Calculated properties

* In2AsSb (P-4m2), at 1.5 GPa: PBE dilatation ΔV/V -3.251 %
* Ca2TaSnO6 (P4/mmm), at 10 GPa: LDA dilatation ΔV/V -5.016 %
* Sb2Te3 (R-3m, rhombohedral), at 4.5 gigapascals: PBE+D3(BJ) dilatation ΔV/V -8.042 %
* lead tin selenide (Pb2SnSe3) (I4/mmm, tetragonal), at 2 gigapascals: PBEsol dilatation ΔV/V -3.337 %